1. KBS2 (potassium metathioborate) (space group R-3c, rhombohedral): r²SCAN Bader volume averaged over K sites 22.1 Å^3, Bader volume averaged over B sites 4.7 Å^3, Bader volume averaged over S sites 36.4 Å^3
2. Nb3P (space group P42/n, tetragonal): r²SCAN Bader volume averaged over Nb sites 15.9 Å^3, Bader volume averaged over P sites 18.0 Å^3
3. Fr3AlGe2O7 (space group C2/c, monoclinic): r²SCAN Bader volume averaged over Fr sites 39.7 Å^3, Bader volume averaged over Al sites 3.5 Å^3, Bader volume averaged over Ge sites 7.9 Å^3, Bader volume averaged over O sites 17.9 Å^3
4. CrIr8 (space group I4/mmm): r²SCAN Bader volume averaged over Cr sites 8.6 Å^3, Bader volume averaged over Ir sites 14.7 Å^3
5. NiWO4 (nickel(II) tungstate) (space group C2/m, monoclinic): r2SCAN+U Bader volume averaged over Ni sites 8.7 Å^3, Bader volume averaged over W sites 9.4 Å^3, Bader volume averaged over O sites 13.6 Å^3
6. FeRhAs6 (space group C2/m, monoclinic): r²SCAN Bader volume averaged over Fe sites 11.4 Å^3, Bader volume averaged over Rh sites 17.0 Å^3, Bader volume averaged over As sites 19.8 Å^3
7. Rb3Tl3ZnCl8 (space group R-3m, rhombohedral): r2SCAN+rVV10 Bader volume averaged over Rb sites 27.7 Å^3, Bader volume averaged over Tl sites 32.8 Å^3, Bader volume averaged over Zn sites 10.8 Å^3, Bader volume averaged over Cl sites 32.7 Å^3
8. RhAsS4 (space group C2/m, monoclinic): r2SCAN+rVV10 Bader volume averaged over Rh sites 13.4 Å^3, Bader volume averaged over As sites 12.3 Å^3, Bader volume averaged over S sites 22.4 Å^3
9. Ca2Pt2In3 (space group C2/m, monoclinic): r²SCAN Bader volume averaged over Ca sites 14.4 Å^3, Bader volume averaged over Pt sites 29.2 Å^3, Bader volume averaged over In sites 24.0 Å^3
10. SnGeP2 (space group Ima2, orthorhombic): r²SCAN Bader volume averaged over Sn sites 19.5 Å^3, Bader volume averaged over Ge sites 16.9 Å^3, Bader volume averaged over P sites 22.2 Å^3
11. fresnoite-type Cs2V3O8: r2SCAN+U Bader volume averaged over Cs sites 36.4 Å^3, Bader volume averaged over V sites 8.0 Å^3, Bader volume averaged over O sites 18.0 Å^3
12. Y6O5F8 (space group P1): r²SCAN Bader volume averaged over Y sites 12.2 Å^3, Bader volume averaged over O sites 14.1 Å^3, Bader volume averaged over F sites 13.1 Å^3
13. Zr4SnSiC2 (space group P-6m2): r²SCAN Bader volume averaged over Zr sites 13.7 Å^3, Bader volume averaged over Sn sites 28.6 Å^3, Bader volume averaged over Si sites 24.0 Å^3, Bader volume averaged over C sites 14.8 Å^3
14. C21H16O3 (space group P21, monoclinic): r2SCAN+rVV10 Bader volume averaged over C sites 9.8 Å^3, Bader volume averaged over H sites 6.2 Å^3, Bader volume averaged over O sites 16.6 Å^3
15. Ca2Rh4AlSi3 (space group P-4m2, tetragonal): r²SCAN Bader volume averaged over Ca sites 12.7 Å^3, Bader volume averaged over Rh sites 23.0 Å^3, Bader volume averaged over Al sites 7.2 Å^3, Bader volume averaged over Si sites 14.5 Å^3
16. Ti4MnGa3 (space group Pmm2, orthorhombic): r²SCAN Bader volume averaged over Ti sites 12.1 Å^3, Bader volume averaged over Mn sites 18.5 Å^3, Bader volume averaged over Ga sites 20.0 Å^3